DFT results

Calculations on the aqueous cleavage of the Si-N bond of Si(NHSiH3)2(NH2)-NH2 (a cluster model of silicon nitride) by HF2⁻ with NH4⁺ (3 further explicit waters, etchant at 1 mol/L, its parts already together, an alternative to the lowest path found, associative path) with ωB97M-V/SMD//B3LYP-D4 (remark: this method missed its lab check; ωB97M-V's Si-N barriers are far below those from measured etch rates) yield a Gibbs energy barrier at 25 °C (largest rise from the reactants or any minimum reached first) of 25.0 kJ/mol.